Calculated properties

1. AgInSTe [I212121], Pb substituting for In, 1 in 8: WC (remark: doubtful: it includes the strain energy of another functional's geometry) energy of substitution 0.99 eV
2. β-CaB$_2$H$_8$ [#84], Sr incorporated on the Ca sublattice, 1/4 substitution: OFR2 energy of substitution -0.31 eV
3. CsScS$_2$ [#160], Sb incorporated on the S sublattice (site 2 of 2), 1/14 substitution: r2SCAN+rVV10 energy of substitution 4.18 eV
4. Ir$_3$Pt [#139], Cu incorporated on the Pt sublattice, 1/8 substitution: PET-OMat-S (machine-learned potential) energy of substitution 0.17 eV
5. wolframite-type scandium orthotantalate [#13], vanadium incorporated on the Sc sublattice, 1/4 substitution: PBEsol energy of substitution 3.96 eV
6. HfWSi [#62], Ge incorporated on the Si sublattice, 1/8 substitution: GAM (remark: doubtful: it includes the strain energy of another functional's geometry) energy of substitution 1.32 eV
7. 4H-SnS2 [P63mc], Lu substituting for Sn, 1 in 8: r2SCAN+rVV10 energy of substitution -2.58 eV
8. YAuO [P4/nmm], Ta substituting for Y, 1 in 8: N12 energy of substitution 3.09 eV
9. beta-YDS [#12], Cu incorporated on the Si sublattice, 1/6 substitution: r²SCAN energy of substitution 10.54 eV
10. 4H-germanium, substitutional Cl impurity (site 2 of 2), 1/72 substitution: r2SCAN+rVV10 (remark: doubtful) energy of substitution 1.73 eV
11. MgLaSn$_2$ [#121], Y incorporated on the La sublattice (12-fold site), 1/8 substitution: HSE06 energy of substitution 0.28 eV
12. Y$_2$BiO$_2$ [#139], Hf incorporated on the Y sublattice, 1/10 substitution: PBEsol (remark: doubtful) energy of substitution 1.07 eV